crystal & space group & method & result \\
\hline
BaSe$_3$S$_4$ & P3, no. 143 & r2SCAN+rVV10 & shear modulus 8 GPa; Young's modulus 20 GPa \\
W$_4$V$_2$B$_2$C$_5$ & P$\bar{6}$m2, no. 187 & r2SCAN & net moment 0.00 μB/atom \\
NbAlI$_8$ & Cmcm, no. 63 & r2SCAN+rVV10 & density 4.69 g/cm³; energy above competing phases -3 meV/atom; cohesive energy 2.83 eV/atom \\
SrLiP & P6$_3$/mmc, no. 194 & HSE06 & calculated band gap 2.07 eV \\